Formula, Case, Functional, Remark, 0 K thermochemical limit for the reaction [eV]
gas-phase dissociative electron attachment e⁻ + Rh(Me-amd)(cod) → Rh(cod) + Me-amd⁻, "Me-amd: N,N'-dimethylacetamidinato, cod: 1,5-cyclooctadiene", r²SCAN-D4//ωB97X-D3(BJ), not checked against measurements, 2.24
process SnCl3Br(g) + e⁻ → SnCl2Br(g) + Cl⁺(g) + 2e⁻, -, PBE0-D3(BJ)//ωB97X-D3(BJ), not checked against measurements, 16.42
gas-phase dissociative ionization e⁻ + AuCl(CNMe) → Au(CNMe)⁺ + Cl + 2 e⁻, CNMe: methyl isocyanide, CCSD(T)//ωB97X-D3(BJ), not checked against measurements, 11.08
gas-phase dissociative electron attachment e⁻ + InMe2(vinyl) → InMe(vinyl) + CH3⁻, -, PBE0-D3(BJ)//ωB97X-D3(BJ), not checked against measurements, 2.70
process GeF2I2(g) + e⁻ → GeFI2(g) + F⁺(g) + 2e⁻, -, PBE0-D3(BJ)//ωB97X-D3(BJ), not checked against measurements, 22.19
gas-phase dissociative ionization e⁻ + SiHMeCl2 → SiHMeCl + Cl⁺ + 2 e⁻, -, ωB97M-V//ωB97X-D3(BJ), not checked against measurements, 17.90
capture of a free electron by vapor-phase H3PO3 with dissociation to HOPHO⁻ + OH, parent molecule: phosphonic acid, B2GP-PLYP-D3(BJ)//ωB97X-D3(BJ), not checked against measurements, 3.17
the gas-phase dissociative electron attachment e⁻ + RuCp(SiH3)(CO)2 → Ru(SiH3)(CO)2 + Cp⁻, -, ωB97M-V//ωB97X-D3(BJ), not checked against measurements, 2.82
the gas-phase dissociative electron attachment e⁻ + GeH3I → GeH3⁻ + I, -, B2GP-PLYP-D3(BJ)//ωB97X-D3(BJ), not checked against measurements, 1.33
process CH3CHFCH3(g) + e⁻ → CH3CHFCH2(g) + H⁺(g) + 2e⁻, parent molecule: 2-fluoropropane, B2GP-PLYP-D3(BJ)//ωB97X-D3(BJ), this method's mean absolute error is over its lab check's limit, 17.86
the gas-phase dissociative ionization e⁻ + SnF3Cl → SnF2Cl⁺ + F + 2 e⁻, -, r²SCAN-D4//ωB97X-D3(BJ), not checked against measurements, 14.11
the gas-phase dissociative ionization e⁻ + HNSi → NH⁺ + Si + 2 e⁻, parent molecule: iminosilylene, ωB97M-V//ωB97X-D3(BJ), not checked against measurements; a ground state's spin is unsure, 20.04
the gas-phase dissociative electron attachment e⁻ + Pt(CO)2(PH3) → Pt(CO)2⁻ + PH3, -, ωB97M-V//ωB97X-D3(BJ), not checked against measurements, 0.07
the gas-phase dissociative electron attachment e⁻ + PbOF2 → PbF2⁻ + O, -, ωB97M-V//ωB97X-D3(BJ), not checked against measurements, -0.83
reaction RuF3(NH2)(g) + e⁻ → RuF3(g) + NH2⁻(g), -, B2GP-PLYP-D3(BJ)//ωB97X-D3(BJ), not checked against measurements; a ground state's spin is unsure, 1.76
gas-phase dissociative ionization e⁻ + SeHEt → SeEt + H⁺ + 2 e⁻, -, CCSD(T)//ωB97X-D3(BJ), not checked against measurements, 16.81